Calculated properties

[DFT-PBEsol] WMoTeSe3, sheet: energy of mixing from WMoTe4 and WMoSe4 as such sheets = 8.497 meV/atom